DFT results

[PET-MAD-S 1.6 (machine-learned potential)] monoclinic Al3Ga2N3As2 (space group #5): cell volume per atom = 14.7 A^3/atom
[r2SCAN] tetragonal Ca2TiPt3Si4 (space group #115): density of states N(E) averaged over approximately E_F ± 0.4 eV = 0.449 states/eV per atom
[r2SCAN] Be2SnSiSb3As (space group P1): harmonic mean of the directional hole effective masses = 0.160 m0, G_VRH = 41.29 GPa, Young's modulus (Voigt–Reuss–Hill average) = 100.9 GPa, formation energy referenced to the I-4 phases of Be2SnSiAs4 and Be2SnSiSb4 = 17.21 meV per atom, polycrystalline Poisson's ratio ν (Hill average) = 0.222, longitudinal sound velocity v_l (polycrystalline) = 4.787 km/s
[PBEsol+DMFT] Ba2MnO4 (space group I4/mmm) (remark: not the ground state): maximum long-time d-shell magnetic moment in the paramagnetic phase = 2.974 Bohr magnetons, maximum instantaneous local moment of a d shell = 3.178 Bohr magnetons
[MACE-MPA-0 (machine-learned potential)] BaSr2InO (space group P4/mmm), neutral O vacancy, 30-atom cell, from the pure elements: formation enthalpy = 5.91 eV
[HSE06] tetragonal UNiGa5 (space group #123), neutral antisite gallium on the nickel sublattice (Ga(Ni)), 28-atom cell (remark: not the ground state): density of states N(E) averaged over approximately E_F ± 0.4 eV = 0.318 states/eV per atom, spin polarization near E_F = 2.49 %, largest atomic spin magnetic moment = 2.230 Bohr magnetons
[PBEsol] Ta2Mo5 (space group R-3m): lowest ω_opt(Γ) (< 0 if imaginary) = 146.3 1/cm
[r2SCAN] hexagonal TaSi2, lithium at the silicon position (Li(Si)), 5.56% Li: density of states N(E) averaged over approximately E_F ± 0.4 eV = 0.259 states/eV per atom
[r2SCAN+SOC] monoclinic CaY2HfAs4 (space group #10), neutral vacant arsenic site (Va(As)) (next to 2 Ca, 1 Hf and 3 Y), 32-atom cell: density of states N(E) averaged over approximately E_F ± 0.4 eV = 0.219 states/eV per atom
[r2SCAN0+SOC] triclinic MgMo3S4 (space group #2): computed maximum gap around the Fermi energy = 2.853 eV, computed HOMO-LUMO gap = 2.853 eV
[r2SCAN] rhombohedral ordered PdGa0.25Al0.75 (space group #146), neutral nitrogen at an interstitial site (N(i)), 32-atom cell: maximum displacement of a host atom from its unrelaxed position = 0.348 Å
[PET-OMat-S (machine-learned potential)] monoclinic V2OF4 (space group #15): cell volume per atom = 12.5 A^3/atom
[r2SCAN] tetragonal Fe5CoNi4 (space group #83): formation enthalpy = -0.08 eV per atom
[HSE06] trigonal InB3N4 (space group #156): computed HOMO-LUMO gap = 0.949 eV
[TPSS] tetragonal HfCoGe (space group #129), neutral vacant cobalt site (Va(Co)), 24-atom cell: density of states N(E) averaged over approximately E_F ± 0.4 eV = 0.655 states/eV per atom
[PBEsol] PtPdNi2 (space group R3m), (11-20) surface, 8.0 Å film: magnetization M = 0.56 μB/atom
[SOGGA11-X] tetragonal MgVO2 (space group #141), sodium at the magnesium position (Na(Mg)), 1 in 8 (remark: doubtful: the k-mesh, or the interpolation on it, may be too coarse): computed maximum gap around the Fermi energy = 1.816 eV, computed HOMO-LUMO gap = 0.000 eV
[MS-PBEl] SrMg2Ag, (001)-oriented slab, about 13 Å thick, with Cd for the outermost Mg: work function = 3.45 eV
[r2SCAN] PtPd5As (space group P4/mmm): cell volume per atom = 15.7 A^3/atom
[LDA] monoclinic Ga4B2N4AsP (space group #8) (remark: doubtful: it includes the strain energy of another functional's geometry): formation energy referenced to the Imm2 phases of Ga2BN2P and Ga2BN2As = 1.549 meV per atom
[HSE06] HfTa5W6 (space group Immm), (001) surface, 6.8 Å film: computed energy gap = 0.00 eV
[r2SCAN] trigonal Mg2Zn4SSe5 (space group #156), aluminum at the zinc position (Al(Zn)) (site 4 of 4), 25% Al: lattice parameter a = 4.115 Å, cell parameter along the c axis = 19.55 Å, doped-site bond distance d_avg, averaged over the 4 nearest neighbours = 2.459 Å, volumetric strain based on volume per atom = 2.419 %
[LDA] triclinic Ta5Cu (space group #2): density of states N(E) averaged over approximately E_F ± 0.4 eV = 0.861 states/eV per atom
[LDA] Si4CGe3 (space group Pmm2): density of states N(E) averaged over approximately E_F ± 0.4 eV = 0.081 states/eV per atom